MgZn$_{2}$Se$_{3}$ [Cc, #9] was studied in the study of doping limits (r2SCAN+rVV10, against HSE06's band edges), where its n-type Fermi-level pinning position below the conduction band edge equals 0.00 eV and its p-type doping limit above the VBM equals -0.18 eV.
Within GGA-PBEsol, MnFe$_{3}$Si$_{4}$ [R3, #146] (remark: the magnetic order is undecided) is found to have a highest magnetic moment on any atom of 0.48 μ_B, a magnetic polarization J of 0.12 T, a modulus of the electron spin polarization P(E$_{F}$) of 43 % and an E(lowest non-FM order) − E(FM) of -1 meV per magnetic atom.
Within r²SCAN, Ba$_{3}$LaIn$_{4}$ [P4/mmm, #123] is found to have a shear modulus μ of 17 GPa and an E of 42 GPa.
Mn2Ni [I4/mmm] was studied in r2SCAN, from the Fermi surface, where its mean free-carrier plasma frequency ω$_{pl}$ equals 4.79 eV.
Within r²SCAN, the (131) surface of CaNiSi3 [Cmmm] is found to have a ΔE_H* (r2SCAN) of -0.621 eV, a r2SCAN E$_{ad}$(CO) of -1.85 eV and a ΔE(H*) − ΔE(CO*) computed with r2SCAN of 1.23 eV.
The (11-20) surface of ZnAlAsS [R3m] was studied in the study of adsorption in HSE06+D4 (starting from r2SCAN's structures), where its ΔE_O* (HSE06+D4) equals 0.18 eV, its ΔE_S* (HSE06+D4) equals -0.20 eV and its HSE06+D4 adsorption energy difference (O minus S) equals 0.384 eV.
Within the study of a defect (r2SCAN, along one configuration coordinate), a Ni atom occupying a Ga lattice site in ordered Ga$_{0.25}$Al$_{0.75}$P [P$\bar{4}$3m, #215] is found to have a defect emission linewidth (FWHM) at T = 300 K of 0.26 eV and a total Huang-Rhys (HR) factor of the defect centre of 5.0.
The (011) surface of MgV2O5 [Cmcm] was studied in r²SCAN, where its γ$_{surf}$ equals 0.8 J/m^2.
Within HSE, Ag$_{3}$TaS$_{4}$ [P$\bar{4}$3m, #215] is found to have a computed minimum direct band gap of 3.30 eV and a computed band-gap energy (incl. SOC) of 2.73 eV.
Er$_{2}$Hf$_{2}$O$_{7}$ [Fd$\bar{3}$m, #227] was studied in r²SCAN, where its bulk elastic modulus equals 188 GPa.
Fe$_{5}$Ni$_{7}$ [P4/mmm, #123] (elements: metals) was studied in r²SCAN, where its formation energy of the most stable exchange antisite pair equals 0.08 eV.
CuIn$_{3}$Sb$_{2}$Te$_{2}$ [P$\bar{4}$m2, #115] was studied in r2SCAN+rVV10, where its crystal density equals 5.82 g cm⁻³, its decomposition energy (negative if stable) equals 13 meV per atom and its cohesion energy equals 3.07 eV per atom.
the (101) L10 PdZn surface was studied in BEEF-vdW, on RPBE's structures, where its E$_{ads}$(O) from BEEF-vdW equals 0.85 eV, its OOH adsorption energy (BEEF-vdW) equals 3.31 eV and its ΔΔE_ads(O − OOH) from DFT with BEEF-vdW equals -2.46 eV.
Within the filling of voids (a learned potential's choice of filling), Gd$_{2}$HfO$_{5}$ [Cmcm, #63] (element: Cu) is found to have a moles of Cu atoms taken up per mole of host formula units of 1.
Within r2SCAN+rVV10, Sn$_{3}$S [Pmm2, #25] is found to have a crystal density of 6.07 g cm⁻³, a decomposition energy (negative if stable) of 106 meV per atom, a cohesion energy of 3.49 eV per atom and a density of states at the Fermi level of 0.34 per eV per atom.
Er$_{2}$CoGe$_{6}$ [Cmce, #64] was studied in r2SCAN+rVV10, where its bulk elastic modulus equals 106 GPa.
Within r²SCAN, TaReC [P4/nmm, #129] is found to have a net spin moment of 0.0 μ_B/atom.
Within r²SCAN, Na$_{4}$CrO$_{4}$ [P$\bar{1}$, #2] is found to have an atomic volume of 13 Å^3/atom.
Ni on Mn's site in 8-MnP4 [C2/c] was studied in the study of a defect (r2SCAN, along one configuration coordinate), where its defect emission linewidth (FWHM) at T = 300 K equals 0.18 eV and its total Huang-Rhys (HR) factor of the defect centre equals 2.7.
Ge on Se's site in beta-Ga2Se3 [Cc] was studied in r2SCAN, against HSE06's band edges, where its donor ionisation energy (E$_{C}$ − E$_{D}$) equals 2.09 eV, its energy of the defect's acceptor level (E$_{VBM}$ = 0) equals 1.43 eV, its depth ΔE of the deepest defect level from the closer of E$_{c}$ and E$_{v}$ equals 0.67 eV, its defect emission peak energy equals 0.94 eV and its classical capture barrier height in the configuration coordinate diagram equals 0.45 eV.
Bi$_{2}$Sn$_{2}$S$_{5}$ [P$\bar{3}$m1, #164] was studied in HSE06+D3, where its computed E$_{gap}$ equals 0.6 eV.
CaB$_{2}$C$_{2}$ [I4/mcm, #140] was studied in r2SCAN+rVV10, where its crystal density equals 2.72 g cm⁻³, its decomposition energy (negative if stable) equals -80 meV per atom and its cohesion energy equals 6.49 eV per atom.
ordered MgSe$_{0.75}$S$_{0.25}$ [R3m, #160] was studied in derived from HSE06, and from the study of self-trapping (r2SCAN+rVV10, with the carrier's self-interaction removed), with any spin-orbit correction, where its computed energy gap, corrected for any spin-orbit coupling, minus the depth of the self-trapped hole (STH) state measured from the VBM equals 2.98 eV.
HfRhCu$_{2}$ [F$\bar{4}$3m, #216] was studied in r2SCAN+rVV10, where its net spin moment equals 0.0 μ_B/atom.